Calculated properties

DFT-r2SCAN run on BaLa2O2 in P-3m1 finished: maximum local magnetic moment = 0.21 μ_B, magnetic polarization J = 0.00 T, magnitude of the spin polarization at the Fermi level = 0.00 %, E(lowest non-FM order) − E(FM) = -20 meV per magnetic atom
DFT-r2SCAN run on HfTaC2 in R-3m finished: bulk modulus = 292 GPa
RPA, on RPBE's structures run on monoclinic Hf2Zr2N3 in C2/m, no. 12, (001) face finished: adsorption energy of CO in the random phase approximation = -2.57 eV
DFT-r2SCAN run on akimotoite (magnesium metasilicate) finished: ρ = 3.81 g/cc, ΔE vs. competing phases = 109 meV/atom, atomization energy per atom = 5.94 eV atom⁻¹ [expt.: density 3.795 g/cm³ (ilmenite structure, 298 K)]
DFT-r2SCAN run on ThHf2Co9 in R-3m finished: elongation of the Wulff polyhedron = 1.03, flatness of the Wulff polyhedron = 1, Wulff area fraction of the main facet family = 29 %, weighted surface energy of the Wulff shape = 2.16 J m⁻², E_f of a 5 nm nanoparticle = 0.066 eV atom⁻¹, particle sphericity from the Wulff construction = 0.97
r2SCAN, against HSE06's band edges run on La2O2(O2) in C2/m, interstitial Br finished: donor ionization energy ΔE_D from the conduction band edge = 3.82 eV, E_A − E_V = 1.57 eV, deepest defect level measured from the nearest band edge = 1.57 eV
DFT-HSE06 run on hexagonal K2UF6 (potassium hexafluorouranate(IV)) in P-62m, no. 189 finished: calculated band gap = 3.57 eV
DFT-r2SCAN run on orthorhombic NaCaLuF6 in Imm2, no. 44, (110) face finished: VBM depth below vacuum = 8.30 eV
HSEsol run on triclinic NdIn3Al8Sb12 in P1, no. 1, ISPIN = 1 (remark: 4f levels left out) finished: calculated band gap = 1.02 eV
DFT-r2SCAN run on CaSnGeO5 in C2/c finished: volume per atom = 12.9 Å³ per atom
DFT-HSE06 run on trigonal Ca7MnRu16O48 in P-31m, no. 162 finished: calculated band gap = 2.15 eV
HSEsol run on monoclinic Al31Ge16BiTe16 in P2, no. 3 finished: total magnetic moment per atom = 0.00 μB/atom